Ni3C in P6322 | LDA | calculated band gap 0.00 eV
PbAt2, sheet, two layers, parallel, At over Pb | TPSS | calculated band gap 1.96 eV
tetragonal Zn4SSe3 in I-42m | GLLB-SC | mean electron effective mass 0.13 electron masses
trigonal CdZn2BiSb in P3m1, 1:1 superlattice | r²SCAN | volume 25.0 Å³ per atom